Calculated properties

Crystal, Symmetry, Case, Functional, Result
GeTi3, "Pm-3m, no. 221", -, DFT (r2SCAN), DOS within ~0.2 eV of EF 1.078 states/eV per atom; average Fermi velocity 2.577 10⁵ m/s; Drude plasma energy ħω_p averaged over directions 3.478 eV; ρ × λ (directional average) 13.54 10⁻¹⁶ Ω m²
MnP-type GePt, -, -1.5% biaxial strain in the (100) plane, SevenNet-0 (machine-learned potential), total energy per atom referenced to zero strain 2.029 meV per atom; mean in-plane stress (negative in compression) -1.315 GPa